Computed values

We ran HSE on a-La2O3/a-SiO2 interface with a nearby oxygen vacancy (a-SiO2 side, 5.8 Å from interface 2, site with 2 Si nearest neighbors) (remark: one site in one model; this method missed its lab check) and found that its isotropic Si-29 hyperfine coupling of the atom with the most spin (charge state +1) is -1169.6 MHz.
When adsorbed SiHCl2 on the Si-terminated CoSi2(111) slab with a preadsorbed iPr-amd coverage of 1.3 nm⁻² (1.49 nm² cell, iPr-amd: N,N'-diisopropylacetamidinate) is calculated with optB88-vdW//rev-vdW-DF2 (remark: the same calculation in rev-vdW-DF2 missed its lab check on clean surfaces; the clean surface's cell may differ in width), the change in adsorption energy from the clean surface (positive if weaker) is -0.10 eV.
We ran HSE06+D3(BJ) on an O vacancy with added 2 H near the interface of amorphous Al2O3 on SnO(001) (z = 1.1 Å into amorphous Al2O3, with z = 0 at interface 1) (remark: one site in one model; not checked against measurements) and found that its passivation reaction energy (negative if exothermic) exchanging atoms with H2 molecules (Fermi level at mid-gap of SnO) is -1.13 eV.
When substitutional S at the Si site 5.1 Å below the Si/Ti-terminated Ti5Si3(0001) surface is calculated with RPBE on rescaled rev-vdW-DF2 geometries (remark: the same calculation in rev-vdW-DF2 missed its lab check on pure metals; not fully relaxed), the substitution energy (S taken from gaseous H2S minus H2, Si returned to solid Si) is -0.08 eV.
When Hf on Si's site next to a vacancy of N in β-Si3N4 [P63/m] (charge 0, spin 1/2, on the N site with 3 Si at a mean 1.73 Å, about Cs symmetry, nucleus: Si with 3 N at 1.75 Å, 2.76 Å from the atom with the most spin) is calculated with PBEsol on HSE06 geometries, the net spin on the atom (in its Voronoi cell) is 0.191 electrons.
When an F atom (bonded to Si of the surface; F-surface Si 1.60 Å; one of 2 alike) of reacted ClF3 (split into Cl (on Ge) and 3 × F (on Si)) on bare Si0.5Ge0.5(100), with buckled dimers (p(2×2)) (coverage 0.82 per nm²) is calculated with HSE06 ΔSCF on r2SCAN+rVV10 geometries (remark: one random arrangement of the alloy; other products may be lower), the core-level F 1s binding energy (from the vacuum level of the adsorbate-free surface, calibrated to one measured line) is 690.19 eV.
We ran optB86b-vdW on r2SCAN geometries on Pd_i migration in tetragonal Mo2N [#141] (remark: not checked against measurements; the host's order may not be its lowest; the perfect host can distort, which makes this less sure; a lower, disordered structure isn't counted) and found that its migration barrier (within the (001) plane) is 2.20 eV, its migration barrier (in all three dimensions) is 2.20 eV and its solution energy at the highest saddle (against bulk Pd) is 6.22 eV.
We ran r²SCAN on an O atom (bonded to 1 Ga and 3 Zn; 3.36 Å from the defect) (the higher in shift of 2 such) at an O vacancy (charge +2; the missing O was bonded to 2 Ga and 1 Zn; nearest metals Ga at 1.9 Å, Zn at 2.2 Å, Zn at 3.3 Å, Zn at 3.5 Å and Zn at 3.5 Å) in amorphous oxide of Ga and Zn in the atomic ratio 1:5 (remark: not checked against measurements; a learned potential made the glass; includes a lasting rearrangement of the glass; without the cell's charged background, about 0.2 eV higher per unit of positive charge; with the core hole its sign may differ) and found that its initial-state O 1s binding-energy shift (relative to its element's mean in the defect-free film) is 0.77 eV and its initial-state O 1s binding-energy shift (relative to the same atom without the defect) is -0.03 eV.